DFT results

crystal  space group  functional  bulk modulus [GPa]
Zn3Cd2S4Se  R3m, No. 160  PET-OMat-S (machine-learned potential)  58